DFT results

We ran rev-vdW-DF2//r²SCAN+rVV10 on the reaction [C5H6O2]H* + Hf(NMe2)4 → [C5H6O2]Hf(NMe2)3* + HNMe2 (Hf(NMe2)4 = tetrakis(dimethylamido)hafnium) at a full inhibitor layer of acetylacetone (enol) (bound by Hacac → C5H7O2* + ½ H2; 2.5 per nm²), less one molecule per cell, on bare Ru(0001) surface (1.57 nm² supercell) (remark: not checked against measurements; a higher saddle may lie on the way; an unconfirmed saddle) and found that its apparent activation energy relative to the separated reactants is -0.58 eV and its ΔE‡ (from the adsorbed state) is 0.24 eV.

When the reaction O-[C3H9Si]* + Hf(NMe2)4 → O-Hf(NMe2)3* + [C3H9Si]NMe2 (Hf(NMe2)4 = tetrakis(dimethylamido)hafnium) at a full inhibitor layer of (dimethylamino)trimethylsilane (bound by SiMe3(NMe2) + H* → SiC3H9* + C2H7N; 0.7 per nm²) on model SiOCH: methylated a-SiO2, 2.8 Si-CH3 nm⁻², 1.4 OH nm⁻² (1.45 nm² supercell) is calculated with optB88-vdW//r²SCAN+rVV10 (remark: not checked against measurements; an unconfirmed saddle; one patch of a glass that a learned potential made; the slab may have a lower form), the apparent activation energy relative to the separated reactants is 0.39 eV and the ΔE‡ (from the adsorbed state) is 1.55 eV.